DFT results

Formula; Space group; Theory; Remark; E_f [eV/atom]
Ce2IrGe; P21/m; r²SCAN; doubtful: it includes the strain energy of another functional's geometry; -0.9